Within r2SCAN+rVV10, initially bare bixbyite In2O3(111), after adsorbing 5.1 HCl per nm² (1.78 nm² cell) (remark: a rebuilt layer, which a real surface needn't reach; from a provisional projection) is found to have an avg. ICOHP (In–O back bonds, intact), before modification, surface In binding 1 added Cl of -3.71 eV and a final-state average ICOHP of the unbroken back bonds to O of surface In atoms having 1 added Cl neighbours of -3.44 eV.
amorphous SiO2 with OH (rearranged, 0.7 HF adsorbed per nm²) (in-plane supercell area: 1.45 nm2) was studied in r2SCAN+rVV10 (remark: a rebuilt layer, which a real surface needn't reach; from a provisional projection; one patch of a glass that a learned potential made), where its avg. ICOHP (Si–O back bonds, intact), before modification, surface Si binding 1 added F equals -8.39 eV and its final-state average ICOHP of the unbroken back bonds to O of surface Si atoms having 1 added F neighbours equals -8.72 eV.
a rearranged, otherwise bare β-Ga2O3(010) slab with H adatoms at an areal density of 14.6 nm⁻² (in-plane supercell area: 1.37 nm2) was studied in r2SCAN+rVV10 (remark: a rebuilt layer, which a real surface needn't reach; from a provisional projection), where its avg. ICOHP (Ga–O back bonds, intact), before modification, surface Ga binding 1 added H equals -5.02 eV and its final-state average ICOHP of the unbroken back bonds to O of surface Ga atoms having 1 added H neighbours equals -5.19 eV.
HBr-modified wurtzite ZnO(10-10) (6.0 molecules/nm² adsorbed on the clean surface) (in-plane supercell area: 1.34 nm2) was studied in r2SCAN+rVV10 (remark: a rebuilt layer, which a real surface needn't reach; from a provisional projection), where its avg. ICOHP (Zn–O back bonds, intact), before modification, surface Zn binding 1 added Br equals -2.41 eV and its final-state average ICOHP of the unbroken back bonds to O of surface Zn atoms having 1 added Br neighbours equals -1.78 eV.
Within r2SCAN+rVV10, initially bare amorphous Al2O3, after replacing 2.7 O per nm² by 2 Cl each (1.11 nm² cell) (remark: a rebuilt layer, which a real surface needn't reach; from a provisional projection; one patch of a glass that a learned potential made) is found to have an avg. ICOHP (Al–O back bonds, intact), before modification, surface Al binding 1 added Cl of -5.80 eV and a final-state average ICOHP of the unbroken back bonds to O of surface Al atoms having 1 added Cl neighbours of -5.51 eV.
hydroxylated MgO(111) with 13.1 bridging OH/nm², plus 6.6 adsorbed HF/nm² (in-plane supercell area: 0.92 nm2) was studied in r2SCAN+rVV10 (remark: a rebuilt layer, which a real surface needn't reach; from a provisional projection), where its avg. ICOHP (Mg–O back bonds, intact), before modification, surface Mg binding 1 added F equals -1.42 eV and its final-state average ICOHP of the unbroken back bonds to O of surface Mg atoms having 1 added F neighbours equals -1.42 eV.
amorphous InGaZnO4 with 12.0 HF nm⁻² adsorbed on the clean surface (in-plane supercell area: 1.16 nm2) was studied in r2SCAN+rVV10 (remark: a rebuilt layer, which a real surface needn't reach; from a provisional projection; one patch of a glass that a learned potential made), where its avg. ICOHP (Zn–O back bonds, intact), before modification, surface Zn binding 2 added F equals -2.16 eV and its final-state average ICOHP of the unbroken back bonds to O of surface Zn atoms having 2 added F neighbours equals -1.46 eV.
Within r2SCAN+rVV10, initially bare amorphous HfO2, after replacing 2.5 O per nm² by 2 Cl each (1.20 nm² cell) (remark: a rebuilt layer, which a real surface needn't reach; from a provisional projection; one patch of a glass that a learned potential made) is found to have an avg. ICOHP (Hf–O back bonds, intact), before modification, surface Hf binding 1 added Cl of -4.60 eV and a final-state average ICOHP of the unbroken back bonds to O of surface Hf atoms having 1 added Cl neighbours of -4.60 eV.